First-principles data

At the DFT-HSE06 level, the (11-20) YCu3P2 surface (space group P-3m1) (7.9 Å film) (remark: doubtful) shows a computed bandgap energy of 0.21 eV. According to HSE12, Cu2Al2Se2TeS (space group P1) has a computed bandgap energy of 2.52 eV. According to DFT-r2SCAN, P incorporated on the S sublattice (P_{S}) (site 1 of 3) in TiPt4S3Se7 (space group P3m1) (1 in 9) (remark: doubtful: it includes the strain energy of another functional's geometry) has a substitution energy of 0.49 eV. At the DFT (LDA) level, the (1 0 0) Ba2ZnAsSb surface (space group P2_1/m) (14.9 Å film) shows an IP of 3.17 eV. According to SCAN+rVV10, Ir incorporated on the Mg sublattice (Ir_{Mg}) in rock salt magnesium selenide (space group Fm-3m) (1 in 16) has a substitution energy of 4.99 eV. At the DFT-HSE06 level, Cl incorporated on the S sublattice (Cl_{S}) (site 2 of 4) in Hg3Zn4S7 (space group I-4m2) (1 in 14) shows a computed maximum gap around the Fermi energy of 1.163 eV and a computed gap between the highest occupied and lowest unoccupied levels of 0.000 eV. At the DFT-r2SCAN level, Pt3S2Se2Te2 (space group Cm) shows a density of states within about 0.2 eV of the Fermi energy of 0.248 states/eV per atom. According to rev-vdW-DF2, Al3InB4Sb6As2 (space group Cm) has a cell volume per atom of 22.9 Å^3/atom. At the DFT-HSE06 level, the (10-10) RuRh2Pd surface (space group R-3m) (7.7 Å film) shows a computed bandgap energy of 0.00 eV. At the r2SCAN+rVV10 level, N incorporated on the S sublattice (N_{S}) in ordered KLiS0.5Se0.5 (space group P4mm) (1 in 4) shows a total magnetic moment per cell of 1 Bohr magnetons and a largest on-site spin moment of 0.708 Bohr magnetons. According to PBE0-1/3, a neutral missing Sr atom (v_{Sr}) (site 1 of 2) in Sr4RuGaO8 (space group Cmmm) (28-atom cell) (remark: not the ground state) has a total magnetic moment per cell of 4 Bohr magnetons. At the DFT-r2SCAN level, As incorporated on the Ge sublattice (As_{Ge}) (site 4 of 9) in SnGe9Si2 (space group Cm) (1 in 27) shows an a-axis lattice constant of 13.36 Å, a b-axis length of 4.067 Å, a unit cell dimension c of 11.40 Å, an average of the 4 shortest interatomic distances from the doping site of 2.496 Å and an atomic volume change ΔΩ/Ω_0 of 0.543 %.